| crystal | case | functional | remark | result |
|---|---|---|---|---|
| amorphous-phase Y2Si2O7 | reaction Si-O + H2O → Si-OH + H-O of one molecule with one Si-O bond, at one 1.7 Å bond selected for low product energy, attacked Si coordinated by 4 O, leaving O by 2 Si and 1 Y, its other bonds at 128° and 139° to the breaking bond | r2SCAN on r2SCAN+rVV10 geometries | barely checked against measurements; a learned potential made the glass; other bonds change too; probably about 0.2 eV too low, to judge by coupled cluster on molecules; the search is unsure in glasses with a metal; the highest of 3 saddles; the H passes by way of another atom | transition-state energy (relative to the free gas and the empty glass) 1.46 eV |
| reaction W((CH3)3CN)* → W(CH3C(CH2)(CH3)N)* + H* on Si-terminated tetragonal WSi2(112) | - | rev-vdW-DF2 | this method missed its lab check | activation barrier from the adsorbed reactant 1.87 eV |
| bare Rh(111) | C atom (in C6H14NSi; bonded to 3 H and C; one of 4 alike) of reacted SiH3(NiPr2) (split into C6H14NSi (on Rh) and 3 × H (on Rh)), coverage 1.01 per nm² | PBEsol ΔSCF on r2SCAN+rVV10 geometries | not checked against measurements; other products may be lower; the hole is probably overscreened in this small cell; a charge-transfer final state, so the main line may lie higher | core-level C 1s binding-energy shift (relative to C bonded to 3 H and C in gaseous SiH3(NiPr2), after adding the adsorbate-free surface's work function) -0.43 eV |
| bare Si(100) in the p(2×2) buckled-dimer reconstruction | surface Si atom (bonded to 3 Si, and to Ga of the adsorbate; 0.4 Å below the adsorbate-free surface's top heavy atom) beside intact adsorbed GaCl3, adsorption density 0.85 nm⁻² | r2SCAN on r2SCAN+rVV10 geometries | partly dissociated, with a bond stretched by over 18%; at best metastable, as a reacted form is lower | Bader charge of Si (ground state) -0.04 e; Bader charge of Si (with the core hole, counting its charge) -1.23 e |
| amorphous InGaZnO_x (In/Ga/Zn molar ratio 1/1/2) | O atom (bonded to 1 In and 3 Zn at 1.90 to 2.24 Å), defect-free, melt-quenched sample 4 | r2SCAN with semicore states | such values missed their lab check; a learned potential made the glass | quadrupole coupling C_Q of ¹⁷O 3.27 MHz |
| gaseous IrI | name: iridium monoiodide | PBE0-D3(BJ)//ωB97X-D3(BJ) | the singlet is spin-contaminated, so the true gap is probably about twice this | electronic energy of the singlet relative to the triplet 0.33 eV |
| clean Ge(001)-2×1 | reaction BH3(g) → BH2* + H* (dissociative adsorption; BH2 goes to the Sn atom and H to the Ge atom) at the two atoms of one dimer (bare Ge and bare Sn), 2.56 nm² cell | r2SCAN+rVV10 | - | zero-point correction to the transition-state energy (relative to the separated reactants) 0.03 eV; zero-point correction to the reaction energy (from the separated reactants to the product) 0.05 eV |
| Al0.67Sc0.33N, layered hexagonal, buckling suppressed by constraint, Ge dopant on 12.5% and compensating V_cation on 4.17% of cation sites | fully relaxed Al24Sc16Ge6N48 supercell, one special quasi-random structure | DFT-LDA | the same calculation in HSE06 missed its lab check | theoretical band gap (counting any defect levels) 1.83 eV |
| gas-phase reaction GaH2(NHtBu) → GaH + tBuNH2 | - | transition-state theory on PBE0-D3(BJ) | not checked against measurements | log10 of the high-pressure rate constant in s⁻¹ (200 °C) -12.6; log10 of the high-pressure rate constant in s⁻¹ (300 °C) -8.0; log10 of the high-pressure rate constant in s⁻¹ (400 °C) -4.8 |
| an isolated pair of neutral P atoms | lowest electronic state found, spin-unrestricted | scalar-relativistic r2SCAN | - | expectation value of S² (0.9 Å apart) 0.00; expectation value of S² (1 Å apart) 0.00; expectation value of S² (1.1 Å apart) 0.00; expectation value of S² (1.2 Å apart) 0.00; expectation value of S² (1.3 Å apart) 0.00; expectation value of S² (1.4 Å apart) 0.00 |
| baddeleyite-type hafnium dioxide | O_{i}-Sn_{Hf}, charge -2, atom: Hf with 8 O at 2.05 to 2.37 Å, 2.1 Å from the defect | r2SCAN ΔSCF | such values missed their lab check, which had only other elements; the frozen core may make Hf's shifts 10 to 20% too large | core-level Hf 4f binding-energy shift (relative to the perfect crystal) -0.64 eV; initial-state part of the Hf 4f shift (relative to the perfect crystal) -0.57 eV; final-state (screening) part of the Hf 4f shift (relative to the perfect crystal) -0.07 eV |
| gas-phase ion-pair dissociation e⁻ + SiHFBrI → SiHFBr⁺ + I⁻ + e⁻ | - | CCSD(T)//ωB97X-D3(BJ) | not checked against measurements | thermochemical threshold energy at 0 K 8.13 eV |